Computed values

PBEsol predicts that HfZrTi2O8 (Pm) (+1.5% uniaxial strain along [010]) has a lattice constant a of 5.621 Å, a lattice constant b of 3.403 Å, a lattice constant c of 7.171 Å, a density of 6.381 g/cm³, a mean distance to the nearest neighbour of 1.965 Å and a shortest distance from O to its first shell of neighbours of 1.885 Å.